Calculated properties

crystal & case & theory & length of its H-N bond to the surface (before the kick) [Å] & Bader charge of the kicked H (before the kick) [e] & mean Bader charge of the N bonded to it (before the kick) [e] \\
\hline
aminated m-HfO$_2$(001) with 3.8 NH$_2$ and 3.8 OH per nm², all in bridging positions & recoil ejection of H from the surface, PKA: outermost H with 1 H–N bond to the surface, direction: outward normal, cell: 1.06 nm², temperature: 0 K & DFT-r2SCAN & 1.02 & 0.41 & -1.41 \\